DFT results

[HSE06+D3] CH3Cl [Cmc21], at 6 GPa: theoretical VBM–CBM gap = 7.13 eV
[r2SCAN] SrCa5P3At3 [Cm], at 4.5 GPa: unit-cell parameter a = 7.351 angstrom, cell length b = 12.73 angstrom, lattice constant c = 7.734 angstrom, D_calc = 4.890 g/cm³, nearest-neighbor distance averaged over all atoms = 2.920 angstrom, minimum distance from P to its nearest neighbors = 2.774 angstrom
[LDA] CuSiAsTe [R3m, No. 160]: DOS within ~0.2 eV of EF = 0.293 states/eV per atom, ⟨vF⟩ = 4.284 10⁵ m/s
[HSE06] TaNbInC [P-3m1, No. 164]: DOS within ~0.2 eV of EF = 0.336 states/eV per atom